First-principles data

[r2SCAN] CoSi [P213, #198], O_i, most stable position, O coordination: 2 Si + 2 Co: O vibrational energy ħω (lowest of three modes, frozen host lattice) = 66 meV, second-lowest of the three local vibrational mode energies of O (host atoms fixed) = 81 meV, energy of the highest of the three local vibrational modes of O in a frozen host lattice = 84 meV
[PBE0-D3(BJ) on r2SCAN+rVV10 geometries] amorphous TiO2, reaction Ti-O + HF → Ti-F + H-O of one molecule with one Ti-O bond, at one 1.78 Å bond picked for a low transition state, with the attacked Ti bonded to 5 O, and the leaving O to 2 Ti at an angle of 131° to the bond (remark: not checked against measurements; a learned potential made the glass; other bonds change too; the search is unsure in glasses with a metal; the energy may include a settling of the glass): reactant complex energy with respect to the isolated molecule and the empty glass = -0.17 eV
[r2SCAN] In-Zn-O in the amorphous phase (In:Zn at. ratio 1:1), In atom (bonded to 5 O and 1 H; to 5 O without the defect; 1.84 Å from the defect) at interstitial H (charge -1; as H on metal; nearest metals Zn at 1.7 Å, In at 1.8 Å, Zn at 2.5 Å, In at 2.8 Å and Zn at 3.3 Å) (remark: such values missed their lab check, which had only other elements; a learned potential made the glass; usually not the lowest form at this charge): C_Q (e²qQ/h) of ¹¹⁵In = 318 MHz, asymmetry parameter of the nuclear quadrupole interaction = 0.69
[rev-vdW-DF2] reaction Ru(C2H5)Cp(CO)2* + O* → Ru(cyclo[CCHCHCHCH])(C2H5)(CO)2* + OH* on Ru(0001) precovered with 5.0 O per nm², A = 1.59 nm² (remark: this method missed its lab check on clean surfaces' barriers; the clean surface's cell may differ in width): transition-state energy relative to that on the clean surface, both referenced to the gas phase = 0.89 eV